Calculated properties

[DFT-r2SCAN] K₂SrBe₂F₈ (#166) (remark: has imaginary modes): most negative vibrational frequency of the lattice = -70 cm-1, maximum phonon wavenumber = 907 cm-1, highest LO phonon frequency at Γ = 907 cm-1
[r²SCAN+rVV10] LiBaLaTe₃ (#63) (remark: has imaginary modes): most negative vibrational frequency of the lattice = -16 cm-1, maximum phonon wavenumber = 335 cm-1, highest LO phonon frequency at Γ = 335 cm-1
[DFT-r2SCAN] Ca₂SnO₄ (#56) (remark: has imaginary modes): most negative vibrational frequency of the lattice = -109 cm-1, maximum phonon wavenumber = 775 cm-1
[DFT-r2SCAN] Cu₃Ti₂Ta₂O₁₂ (#12) (remark: has imaginary modes): most negative vibrational frequency of the lattice = -173 cm-1, maximum phonon wavenumber = 850 cm-1
[r²SCAN+U] BaCoTe₂O₈ (#12) (remark: has imaginary modes): most negative vibrational frequency of the lattice = -42 cm-1, maximum phonon wavenumber = 827 cm-1, highest LO phonon frequency at Γ = 824 cm-1
[r²SCAN+U] CuCrF₅ (#12) (remark: has imaginary modes): most negative vibrational frequency of the lattice = -69 cm-1, maximum phonon wavenumber = 730 cm-1, highest LO phonon frequency at Γ = 730 cm-1
[DFT-r2SCAN] Ge₂TeSe (#166) (remark: has imaginary modes): most negative vibrational frequency of the lattice = -119 cm-1
[DFT-r2SCAN] Ca₃P₆O₆N₈ (#147) (remark: has imaginary modes): most negative vibrational frequency of the lattice = -21 cm-1, maximum phonon wavenumber = 1281 cm-1, highest LO phonon frequency at Γ = 1281 cm-1
[r²SCAN+U] LaV(PO₄)₂ (#12) (remark: has imaginary modes): most negative vibrational frequency of the lattice = -73 cm-1, maximum phonon wavenumber = 1218 cm-1, highest LO phonon frequency at Γ = 1183 cm-1
[DFT-r2SCAN] SrTi(AsO₄)₂ (#12) (remark: has imaginary modes): most negative vibrational frequency of the lattice = -62 cm-1, maximum phonon wavenumber = 972 cm-1, highest LO phonon frequency at Γ = 959 cm-1
[DFT-r2SCAN] cubic perovskite BaPaO₃ (remark: has imaginary modes): most negative vibrational frequency of the lattice = -164 cm-1
[r²SCAN+rVV10] BaHgSnS₄ (#40) (remark: has imaginary modes): most negative vibrational frequency of the lattice = -13 cm-1, maximum phonon wavenumber = 394 cm-1, highest LO phonon frequency at Γ = 394 cm-1
[DFT-r2SCAN] Sr₂GaRuO₆ (#225) (remark: has imaginary modes): most negative vibrational frequency of the lattice = -108 cm-1, maximum phonon wavenumber = 819 cm-1
[r²SCAN+U] NaFe(SO₄)F (#15) (remark: has imaginary modes): most negative vibrational frequency of the lattice = -45 cm-1, maximum phonon wavenumber = 1188 cm-1, highest LO phonon frequency at Γ = 1188 cm-1
[DFT-r2SCAN] Sr₂CaWO₆ (#59) (remark: has imaginary modes): most negative vibrational frequency of the lattice = -168 cm-1, maximum phonon wavenumber = 875 cm-1
[r²SCAN+U] NiV₂O₆ (#136) (remark: has imaginary modes): most negative vibrational frequency of the lattice = -344 cm-1, maximum phonon wavenumber = 845 cm-1, highest LO phonon frequency at Γ = 845 cm-1